crystal & system & method & remark & result \\
\hline
slab model of the orthorhombic Pca21 HfO2 (100) surface (free-standing, 6 cation layers) & polar axis [001], no adsorbates & one-shot HSE06 on r2SCAN+rVV10 orbitals and geometries & not checked against measurements & surface energy σ (mean of both faces) 1.53 J m-2; energy above the bulk monoclinic (P21/c) polymorph 474.3 meV per cation; ΔE_bulk of the parent phase relative to the m-phase (P21/c) 71.9 meV per cation \\
free-standing (-101) slab of monoclinic (P21/c) ZrO2 with 8 cation layers & relaxed in-plane lattice parameters, as-cut surface areas, clean surfaces & PBEsol on r2SCAN+rVV10 geometries & not checked against measurements & surface energy σ (mean of both faces) 1.30 J m-2; energy above the bulk monoclinic (P21/c) polymorph 358.6 meV per cation; absolute vacuum-level difference between the two surfaces 0.01 eV \\
a free-standing (101) film of 6 cation layers cut from polar orthorhombic (Pca21) Hf0.5Zr0.5O2 & polar axis c, Hf and Zr in alternate planes, with 3 H2O taken up on each face and 1 × (H⁺ taken off on the positive face and H⁺ added on the negative face) per 37 Å² cell & one-shot HSE06 on r2SCAN+rVV10 orbitals and geometries & not checked against measurements & surface energy σ (mean of both faces, relative to the crystal and free H2O at 0 K) -0.03 J m-2; energy with respect to the bulk monoclinic (P21/c) phase and isolated H2O at 0 K 54.0 meV per cation; ΔE_bulk of the parent phase relative to the m-phase (P21/c) 66.1 meV per cation; ΔE per cell for H2O uptake by the bare film (ΔE < 0 is favorable) -7.985 eV \\
a free-standing (110) film of 5 cation layers cut from α-PbO2-type (Pbcn) TiO2 & indexed on a 4.5 × 5.5 × 4.9 Å cell, bare & LDA on r2SCAN+rVV10 geometries & not checked against measurements & surface energy σ (mean of both faces) 1.20 J m-2; absolute vacuum-level difference between the two surfaces 0.02 eV \\